DFT results

rev-vdW-DF2 gives TlAuO (Cmmm) a calculated offset of the lowest direct gap above the band gap Eg in a free-standing single layer of 0.22 eV, an IP of the freestanding monolayer of 4.62 eV, a ΔE_vac across an isolated layer of 0.00 eV, a calculated band gap shift of the free-standing single layer relative to the bulk of 1.03 eV and a 2D magnetization M2D of a freestanding layer of 0 μB per nm².
GGA-PBE gives thallium bismuth selenide (R-3m) a calculated offset of the lowest direct gap above the band gap Eg in a free-standing single layer of 0.36 eV, an IP of the freestanding monolayer of 5.11 eV, a ΔE_vac across an isolated layer of 1.69 eV, a calculated band gap shift of the free-standing single layer relative to the bulk of 0.50 eV and a 2D magnetization M2D of a freestanding layer of 0 μB per nm².
r²SCAN+D4 predicts that Bi11Sb (Pm) has a calculated offset of the lowest direct gap above the band gap Eg in a free-standing single layer of 0.00 eV, an IP of the freestanding monolayer of 4.34 eV, a ΔE_vac across an isolated layer of 0.10 eV, a calculated band gap shift of the free-standing single layer relative to the bulk of 0.96 eV and a 2D magnetization M2D of a freestanding layer of 0 μB per nm².